First-principles data

compound & system & theory & remark & result \\
\hline
bare Rh(111) & tetrakis(dimethylamido)hafnium adsorbed on a full inhibitor layer of butanethiol (bound by BuSH → C4H9S* + ½ H2; 7.0 per nm²), less one molecule per cell,, 0.99 nm² cell & transition-state theory on r²SCAN+rVV10 & not checked against measurements; r2SCAN+rVV10's magnetism here may be an artefact; the reference layer relaxed to a lower form; with estimated vibrations & log10 of the rate constant of molecular desorption in s⁻¹ (150 °C) 12.8 \\
amorphous HfO$_2$ with 6.7 OH/nm² & tetrakis(dimethylamido)hafnium adsorbed on a full inhibitor layer of octylphosphonic acid (bound by OctPO3H2 + OH* → PC8H17O3* + H* + H2O; 5.0 per nm²), less one molecule per cell,, 1.19 nm² surface unit cell & transition-state theory on r²SCAN+rVV10 & not checked against measurements; one patch of a glass that a learned potential made; the reference layer relaxed to a lower form; with estimated vibrations & log10 of the rate constant of molecular desorption in s⁻¹ (150 °C) 11.7 \\
Si(100)-(2×1):H with one H per dimer atom & MoO2Cl2 adsorbed, 1.18 nm² surface unit cell & transition-state theory on r²SCAN+rVV10 & not checked against measurements; a lower, reacted state exists & log10 of the rate constant of molecular desorption in s⁻¹ (150 °C) 12.6 \\
β-Si3N4(0001) with 6.0 OH and 6.0 NH per nm², carrying the product of O-H* + Ru(cymene)(chd) → O-Ru(cymene)(chd·H)* & H2 adsorbed, 1.50 nm² surface unit cell & transition-state theory on r²SCAN+rVV10 & not checked against measurements; the slab has a lower form & log10 of the rate constant of molecular desorption in s⁻¹ (450 °C) 13.2 \\
amorphous SiO$_2$ with 4.1 OH/nm² & trimethylgallium adsorbed on a full inhibitor layer of (dimethylamino)trimethylsilane (bound by SiMe3(NMe2) + H* → SiC3H9* + C2H7N; 2.8 per nm²), less one molecule per cell,, 1.45 nm² surface unit cell & transition-state theory on HSE06-D3(BJ)//r²SCAN+rVV10 & not checked against measurements; one patch of a glass that a learned potential made; the slab has a lower form; with estimated vibrations & log10 of the rate constant of molecular desorption in s⁻¹ (150 °C) 12.0 \\
TiN(111), with a full layer of O in the places of the next N, and H on one O in three & tricarbonyl(trimethylenemethane)ruthenium adsorbed on a full inhibitor layer of 3-hexyne (bound by hexyne + H* → C6H11*; 3.1 per nm²), less one molecule per cell,, 1.62 nm² cell & transition-state theory on optB88-vdW//r²SCAN+rVV10 & not checked against measurements; with estimated vibrations & log10 of the rate constant of molecular desorption in s⁻¹ (150 °C) 11.1; log10 of the rate constant of molecular desorption in s⁻¹ (250 °C) 12.4 \\
bare Cu(111) slab & (cyclopentadienyl)trimethoxohafnium adsorbed on a full inhibitor layer of acetylacetone (enol) (bound by Hacac → C5H7O2* + ½ H2; 2.7 per nm²), less one molecule per cell,, 1.48 nm² surface unit cell & transition-state theory on optB88-vdW//r²SCAN+rVV10 & not checked against measurements; the inhibitors move aside, over an unknown barrier; with estimated vibrations & log10 of the rate constant of molecular desorption in s⁻¹ (150 °C) 11.6 \\
a-Al$_2$O$_3$ (7.2 OH/nm²) bearing O-MoO$_2$Br* from O-H* + MoO$_2$Br$_2$ → O-MoO$_2$Br* + HBr & H2 adsorbed, 1.11 nm² surface unit cell & transition-state theory on rev-vdW-DF2//r²SCAN+rVV10 & not checked against measurements; one patch of a glass that a learned potential made; the slab has a lower form & log10 of the rate constant of molecular desorption in s⁻¹ (350 °C) 13.1; log10 of the rate constant of molecular desorption in s⁻¹ (450 °C) 13.1 \\
bare Ru(0001) slab & bis(ethylcyclopentadienyl)ruthenium adsorbed on a full inhibitor layer of 1-hexene (bound by BuCHCH2 → C6H11* + ½ H2; 4.4 per nm²), 1.57 nm² surface unit cell & transition-state theory on rev-vdW-DF2//r²SCAN+rVV10 & not checked against measurements; with estimated vibrations & log10 of the rate constant of molecular desorption in s⁻¹ (150 °C) 12.6 \\
amorphous Si$_2$N$_2$O surface model with NH$_2$, OH and NH groups at respective areal densities of 1.7, 3.4 and 3.4 nm⁻² & bis(ethylcyclopentadienyl)ruthenium adsorbed on a full inhibitor layer of (dimethylamino)trimethylsilane (bound by SiMe3(NMe2) + H* → SiC3H9* + C2H7N; 2.5 per nm²), 1.18 nm² surface unit cell & transition-state theory on rev-vdW-DF2//r²SCAN+rVV10 & not checked against measurements; one patch of a glass that a learned potential made; the slab has a lower form; with estimated vibrations & log10 of the rate constant of molecular desorption in s⁻¹ (150 °C) 12.5 \\
bare Pt(111) & tricarbonyl(trimethylenemethane)ruthenium adsorbed on a full inhibitor layer of pyridine (bound by pyridine → C5H4N* + ½ H2; 4.2 per nm²), 1.67 nm² cell & transition-state theory on r²SCAN+rVV10 & not checked against measurements; with estimated vibrations & log10 of the rate constant of molecular desorption in s⁻¹ (150 °C) 12.8 \\
bare Mo(110) slab & (tert-butylimido)tris(dimethylamido)tantalum adsorbed on a full inhibitor layer of butanethiol (bound by BuSH → C4H9S* + ½ H2; 5.9 per nm²), less one molecule per cell,, 1.54 nm² surface unit cell & transition-state theory on optB88-vdW//r²SCAN+rVV10 & not checked against measurements; its electronic state is in doubt; with estimated vibrations & log10 of the rate constant of molecular desorption in s⁻¹ (150 °C) 9.5; log10 of the rate constant of molecular desorption in s⁻¹ (250 °C) 11.5; log10 of the rate constant of molecular desorption in s⁻¹ (350 °C) 12.8 \\